| crystal | symmetry | case | theory | direction-averaged hole mass mh (harmonic mean) [m0] |
|---|---|---|---|---|
| GaBNP | P3m1 | -3% biaxial strain in the (0001) plane | DFT (PBE) | 0.402 |